magnesium germanide Mg5Ge in R32, Cd_Mg (next to 3 Ge and 9 Mg), 1 in 20 by PET-OMAD-S (machine-learned potential) → energy of substitution -0.12 eV
HfSiS in P4/nmm, Zr_Hf, under -1% of biaxial strain in the (001) plane, 1 in 8 by DFT-PBEsol → energy of substitution -0.24 eV
SiGe in R-3m, Ga_Si, 1 in 14 by PBE+D3(BJ) (remark: doubtful: it includes the strain energy of another functional's geometry) → energy of substitution 0.45 eV
yttrium scandium boride YSc3B8 in P6/mmm, N_B (site 1 of 2), 1 in 16 by DFT-r2SCAN → energy of substitution 0.72 eV
lanthanum aluminum oxide LaAlO3 in Imma, Zr_La, 1 in 8 by DFT-PBE (remark: doubtful: it includes the strain energy of another functional's geometry) → energy of substitution 3.49 eV
Sn3GeO8 in C2/m, vanadium atom occupying a Sn lattice site (site 1 of 2), 1 in 12 by DFT-PBEsol → energy of substitution -1.75 eV
GaAlPAs in Pmm2, Zn_Ga, 1 in 8 by DFT-r2SCAN → energy of substitution 0.98 eV
Hg3S2Te in P3m1, Zn_Hg (next to 3 S and 1 Te), 1 in 12 by DFT-PBEsol (remark: doubtful: it includes the strain energy of another functional's geometry) → energy of substitution -0.46 eV